r2SCAN run on CaIn3Sn2 (space group Cmmm, orthorhombic), 119Sn Mössbauer effect finished: chemical isomer shift of tin relative to SnO2 or CaSnO3 = 2.69 mm/s, quadrupolar splitting for Sn = 0.17 mm/s, Vzz at the Sn nucleus = -2.03 ×10²¹ V/m², Sn quadrupolar asymmetry parameter ηQ = 0.36